Simulation summary

compound, symmetry, case, method, remark, result
hexagonal silicon carbide, P63mc, "N_Si at the Si core of the vacancy-type Frank partial dislocation, 4H polytype, Burgers vector 1/4[0001], line along ⟨11-20⟩, fault plane (0001), lowest core structure found, one defect per 12.3 Å of line", dielectric-dependent r2SCAN hybrid on r2SCAN geometries, "the same calculation in r2SCAN missed its lab check in Si; the core shifts or is rebuilt, so it depends on the defects' spacing", "defect–dislocation interaction energy at defect charge q = +1, with attraction counted as positive 5.92 eV"
cubic silicon, Fd-3m, "interstitial Al in the core of the full 60° dislocation, Burgers vector 1/2⟨110⟩, line along ⟨110⟩, glide plane (111), core structure: glide set, with a 5/7 ring and its core atoms paired along the line, one defect per 15.4 Å of line", HSE06 on r2SCAN geometries, the same calculation in r2SCAN missed its lab check, "defect–dislocation binding energy at EF = EV + 0.23 eV, positive for attraction 1.53 eV; defect–dislocation binding energy at EF = EV + 0.73 eV, positive for attraction 1.53 eV"
cubic gallium arsenide, F-43m, "Cd_Ga at the Ga core of the 30° Shockley partial dislocation, Burgers vector 1/6⟨112⟩, line along ⟨110⟩, glide plane (111), core structure: glide set, with its core atoms paired along the line, one defect per 16.0 Å of line", dielectric-dependent r2SCAN hybrid on r2SCAN geometries, "the same calculation in r2SCAN missed its lab check in Si; includes the potential of a charged line, which depends on the cell", "dislocation binding energy with the Fermi level at the middle of the band gap, positive if attractive, defect charge -1 in the bulk and +1 at the dislocation core 0.31 eV"